formula & space group & functional & remark & excess enthalpy over a mechanical mixture of P4/mmm ZrAgIn$_2$ and P4/mmm ZrAgSn$_2$ [meV per atom] \\
\hline
orthorhombic ZrAgInSn & Pmmm, No. 47 & MS-PBEl & doubtful: it includes the strain energy of another functional's geometry & -16.85 \\